Simulation summary

compound, space group, theory, V_zz at the Ru nucleus [×10²¹ V/m²], η_Q(Ru), modulus of the ruthenium nuclear quadrupole coupling e²Qq/h [MHz], position of the highest-frequency peak in the ruthenium NQR spectrum [MHz]
monoclinic SrLaCoRuO₆, #7, r2SCAN+U, 1.15, 0.18, 12.8, 3.82